Sc2NbNi2C5 in I4/mmm, No. 139 / r²SCAN / net spin moment: 0.00 μ_B/atom
LiFe(AsO4)Cl in P21/m / r2SCAN+U / net spin moment: 0.00 μ_B/atom
LuOCl in Pmmn / r2SCAN+D4 / net spin moment: 0.00 μ_B/atom
Cr2PtAu in Pmmm / PBE / net spin moment: 0.00 μ_B/atom
BaPdCl6 in R-3m / r2SCAN+rVV10 / net spin moment: 0.00 μ_B/atom
Li4CoCl6F in F-43m, No. 216 / r²SCAN / net spin moment: 0.00 μ_B/atom
SiAs2O4F2 in P-1, No. 2 / PBE / net spin moment: 0.00 μ_B/atom
CsCu2As in Fd-3m, No. 227 / HSEsol / net spin moment: 0.00 μ_B/atom